{"compound": "the reaction N2H4* → NH2NH* + H* on Mo(110) precovered with 7.1 NH per nm²", "system": "1.12 nm² cell", "method": "r²SCAN+rVV10//rev-vdW-DF2", "remark": "the same calculation in rev-vdW-DF2 missed its lab check on clean surfaces' barriers; the layer rearranges into a lower form than its reference; the layer has a lower arrangement that the search missed; the layer rearranges into a higher form than its reference, and a lower one may exist; the search may have missed a lower arrangement of the layer", "reverse Ea relative to isolated adsorbed products [eV]": 1.88}